Within DFT-LDA, Cd2HgAsI3 [Pm] is found to have a mean atomic volume of 35.0 Å3/atom.
L12 Pd$_3$Fe (under 10 GPa pressure) was studied in MEAM (force field), where its mean atomic volume equals 13.5 Å3/atom.
Mg3Zn2 [Immm] was studied in PET-MAD-S 1.6 (machine-learned potential), where its mean atomic volume equals 19.0 Å3/atom.
monoclinic ScTe$_2$ [C2/m, No. 12] was studied in BEEF-vdW, where its mean atomic volume equals 28.0 Å3/atom.